{"compound": "Nb2W2Mo", "space_group": "Cm", "system": "(001)-plane biaxial strain: +1.5%", "method": "PBEsol", "electronic DOS in a window of about ±0.2 eV centered on the Fermi energy [states/eV per atom]": 0.514, "strain energy E_s [meV atom⁻¹]": 8.346, "half-trace of the in-plane stress tensor (compression negative) [GPa]": 5.664}
{"compound": "MnRhNiSn", "space_group": "F-43m", "method": "r2SCAN", "electronic DOS in a window of about ±0.2 eV centered on the Fermi energy [states/eV per atom]": 0.710, "mean carrier speed at the Fermi energy [10⁵ m/s]": 4.199, "spin polarisation near the Fermi level [%]": -46.03, "maximum local spin moment [μ_B]": 3.974}
{"compound": "Ce2HfO6", "space_group": "P-3m1", "method": "PBEsol", "V/N [Å3/atom]": 12}
{"compound": "cadmium silicon phosphide", "space_group": "I-42d", "method": "PBEsol", "remark": "without LO-TO splitting", "highest phonon wavenumber at q = 0 (without LO–TO splitting) [1/cm]": 476}
{"compound": "LaYAl2O6", "space_group": "R32", "method": "SCAN", "remark": "doubtful: it includes the strain energy of another functional's geometry", "formation enthalpy [eV per atom]": -3.7}
{"compound": "Co2PtCu", "space_group": "Cm", "method": "EAM (force field)", "arithmetic mean of the Voigt and Reuss shear moduli [GPa]": 54.80, "polycrystalline Young's modulus (Hill) [GPa]": 149.4, "Hill-averaged Poisson ratio": 0.363, "polycrystalline longitudinal elastic wave velocity v_l [km/s]": 4.398, "transverse sound velocity v_t of the polycrystalline aggregate [km/s]": 2.040, "Debye temperature Θ_D from the average sound velocity [K]": 299.9}
{"compound": "ordered Cd0.5Zn0.5S0.5Se0.5", "space_group": "P3m1", "method": "MACE-MPA-0 (machine-learned potential)", "V/N [Å3/atom]": 25}
{"compound": "VW3", "space_group": "Cmmm", "method": "PET-OMat-S (machine-learned potential)", "formation enthalpy [eV per atom]": 0.0}